DFT results

PdRh₄, thin (001)-oriented layer, roughly 14 Å in thickness, a {110} face of the cubic parent, outermost rhodium substituted with platinum / PBEsol / E_vac − E_F: 5.42 eV
CuIrBa(100) [C2/m], 21.2 Å thick / rVV10 / electronic DOS in a window of about ±0.2 eV centered on the Fermi energy: 0.399 states/eV per atom
ZnPt₂MgSr(100) [I4̄m2], 4.2 Å thick / PBEsol / surface energy γ: 1.05 J m⁻²
Cu₃P₂O₈ [R3], Sn substitutional on P (site 1 of 2), on 1 of 4 sublattice sites / HSE06 (remark: not the ground state; doubtful) / calculated largest spacing between adjacent energy levels near the Fermi level: 2.457 eV
CO2 [C2] / HSE06 / heat of formation: -0.92 eV per atom
Zr5Sn3Si [P63/mcm], Al substituting for Si, 1 in 4 / PBEsol / electronic DOS in a window of about ±0.4 eV centered on the Fermi energy: 0.610 states/eV per atom
Sn₂MoNbS₈ [Pmm2], neutral S vacancy (next to 1 Nb and 2 Sn), 24-atom cell, μ_i = μ_i(pure element) / MS0 (remark: doubtful: it includes the strain energy of another functional's geometry) / formation enthalpy: -0.11 eV
Ni₇Pt₃(110) [Pmm2], 8.4 Å thick / LDA / E_vac − E_F: 5.41 eV
Au6Cu5In [P2/m], (001) surface, 13.3 Å film / HSE06 (remark: doubtful: the differences between the cells may be largely numerical noise or rounding) / E_vac − E_F: 4.86 eV
AuPtTi₆ [Pm3̄], Cu substitutional on Au, on 1 of 4 sublattice sites / SG4 / electronic DOS in a window of about ±0.4 eV centered on the Fermi energy: 1.215 states/eV per atom
Fe₆ZrP₄ [P6̄m2] / r2SCAN / lattice constant a: 6.415 Å / cell length c: 3.470 Å
Cu₃Ba₂Se₂O₂(100) [I4/mmm], 8.0 Å thick / PBEsol / surface energy γ: 0.69 J m⁻²
Ga₂Zn₃CdAg₂S₈ [P1], Cu substitutional on Zn (site 3 of 3), on 1 of 6 sublattice sites / PBEsol (remark: doubtful: the moment doesn't fit the electron count, so bands are partly filled on this k-mesh) / net spin magnetisation per cell: 0.521 μB / largest single-site spin moment (m_max): 0.135 μB
Ca2VO4, (010) film, about 14 Å thick (on the ordered crystal's own axes), with Pb for the outermost Ca / r2SCAN / largest single-site spin moment (m_max): 1.005 μB
Na6TeSeH2 [Fm-3m] / PBEsol / hole eff. mass (directional harmonic avg.): 0.930 m_e / shear modulus (VRH average): 20.62 GPa / Hill-averaged Young's modulus: 49.36 GPa / maximum phonon frequency at Γ (simulation cell): 806.4 cm-1 / E_mix (ref. Na₃TeH and Na₃SeH, both Pm3̄m): 6.828 meV/atom / ν (Hill average): 0.197
Ca3Ir4Sn4 [I-42m], Cd substituting for Sn, 1 in 12 / BEEF-vdW / electronic DOS in a window of about ±0.4 eV centered on the Fermi energy: 0.493 states/eV per atom
Ba2Ir2SnSi [P4mm], neutral Ba vacancy (next to 4 Ir and 4 Sn), 24-atom cell, from the pure elements / vdW-DF-C09 (remark: doubtful: it includes the strain energy of another functional's geometry) / formation enthalpy: 1.97 eV
Ni₇Sc [P6̄m2] / optB86b-vdW / electronic DOS in a window of about ±0.4 eV centered on the Fermi energy: 1.382 states/eV per atom / degree of spin polarisation around E_F: -34.14 % / largest single-site spin moment (m_max): 0.380 μB
Ga₂MnMg₆, thin (101̄0)-oriented layer, thickness ≈ 14 Å, indices referred to the ordered cell, Al substituted for the outermost Ga / HSE06 / electronic DOS in a window of about ±0.2 eV centered on the Fermi energy: 0.396 states/eV per atom / degree of spin polarisation around E_F: -4.30 % / largest single-site spin moment (m_max): 4.358 μB
NbAlC₂(101̄0) [R3̄m], 9.0 Å thick / HISS / electronic DOS in a window of about ±0.2 eV centered on the Fermi energy: 0.229 states/eV per atom
Hg5ZnS6 [P3m1], Cd substituting for Hg (site 2 of 5), 1 in 20 / r2SCAN+D3(BJ) / calculated highest occupied to lowest unoccupied eigenvalue gap: 0.131 eV
WTi₂ [P2₁/m] / HSE06 / calculated energy gap: 0.00 eV
CoLaSr [Cmcm] / r2SCAN / bulk elastic modulus: 12 GPa
NbNaK₂Se₄, thin (100)-oriented layer, thickness ≈ 12 Å, indices referred to the ordered cell, S substituted for the outermost Se / PBEsol / ionisation energy: 5.53 eV
BiSc₂SbTe₆ [Pm], 2D slab, 2 ML / rVV10 / cleavage energy: 0.57 J m⁻²
MnPtGe [P-6m2], (11-20) surface, 4.2 Å film / MS-B86bl / electronic DOS in a window of about ±0.2 eV centered on the Fermi energy: 0.540 states/eV per atom / degree of spin polarisation around E_F: -26.76 % / largest single-site spin moment (m_max): 3.994 μB
manganese [I4̄3m], substitutional Ga impurity (site 4 of 4), on 1 of 29 sublattice sites / r2SCAN+rVV10 (remark: doubtful: the run may have ended in a false, metastable or unconverged electronic or spin state) / electronic DOS in a window of about ±0.4 eV centered on the Fermi energy: 1.246 states/eV per atom / degree of spin polarisation around E_F: -23.33 % / net spin magnetisation per cell: 96.27 μB / largest single-site spin moment (m_max): 3.804 μB
CaAg2S2 [P-3m1], (11-20) surface, 6.2 Å film / LDA+SOC / electron affinity (EA): 3.85 eV
IrRuCaSi₂(100) [I4̄m2], 6.2 Å thick / HSE06 (remark: doubtful: it includes the strain energy of another functional's geometry) / surface energy γ: 2.12 J m⁻²
FeAs₂O [Pmc2₁], neutral As vacancy (4-fold site), 32-atom simulation cell / rVV10 (remark: doubtful: the moment doesn't fit the electron count, so bands are partly filled on this k-mesh) / net spin magnetisation per cell: 0.535 μB / largest single-site spin moment (m_max): 2.935 μB
RhIn₃Na₄Se₈ [R3̄m] / PBEsol / θ_D^el: 256.8 K
Ba4Al3InSn4H4 [P3m1] / MACE-MPA-0 (machine-learned potential) / c44: 31.86 GPa / maximum phonon frequency at Γ (simulation cell): 1273 cm-1 / E_mix (ref. BaInSnH and BaAlSnH, both P3m1): -1.532 meV/atom / ν (Hill average): 0.225 / polycrystalline longitudinal sound velocity: 3.801 km/s / v_t (polycrystal): 2.263 km/s